Computed values

Crystal & Symmetry & System & Functional & Remark & Result \\
\hline
orthorhombic Li$_3$AsO$_4$ & Pnma, #62 & lattice fixed to that of Li$_3$PO$_4$ & HSE06@PBE & - & calculated band gap E$_g$ 6.38 eV \\
monoclinic ordered In$_{0.5}$Ga$_{0.5}$Sb & Cm, #8 & - & PBEsol & - & average DOS within approximately ±0.2 eV of the Fermi level 0.417 states/eV per atom \\
trigonal Mo$_2$WNbS$_8$ & P3m1, #156 & +0.75% axial strain in the [1$\bar{1}$00] direction & GFN1-xTB (tight binding) & - & calculated band gap E$_g$ 0.00 eV \\
monoclinic ordered Hg$_{0.25}$Zn$_{0.75}$Se$_{0.25}$S$_{0.25}$Te$_{0.5}$ & Cm, #8 & - & PBE & - & formation energy from the elements -0.46 eV/atom \\
CuAu-type In$_{0.5}$Ga$_{0.5}$As & - & - & PBEsol & - & elastic modulus C$_{44}$ 42.63 GPa \\
WSSe & - & sheet & HSEsol & doubtful & electron affinity χ 3.14 eV \\
cubic Fe$_2$ZnSe$_4$ & Fd$\bar{3}$m, #227 & without spin polarization & PBE & doubtful & average DOS within approximately ±0.4 eV of the Fermi level 1.045 states/eV per atom \\
ReMo$_2$S$_5$Se & - & two-dimensional (2D) nanosheet, uniaxial strain ε$_{xx}$ = +2%, x ∥ shortest lattice vector & PBEsol & - & in-plane strain perpendicular to the loading direction -0.465 % \\